Chromium incorporated on the tin sublattice in kesterite-type CZTSe (12.5% Cr-doped) was studied in PBEsol, where its total magnetic moment per cell equals 1.998 Bohr magnetons and its highest spin moment of any atom equals 2.389 Bohr magnetons.
Within HSE06, the BaRhPd₂Ga₄ (11-20) surface (space group #166) (8.5 Å slab) is found to have an electronic DOS in a window of about ±0.2 eV centered on the Fermi energy of 0.336 states/eV per atom.
Within AM05, a neutral sulfur-on-selenium antisite defect in ZrSnS₃Se (space group #44) (relative to the pure elements, supercell of 24 atoms) (remark: doubtful: it includes the strain energy of another functional's geometry) is found to have a ΔEf of -0.31 eV.
Within PBEsol, the ordered Cd₀.₂₅Zn₀.₇₅Te (010) surface (space group #8) (4.4 Å slab) is found to have an EA of 3.09 eV.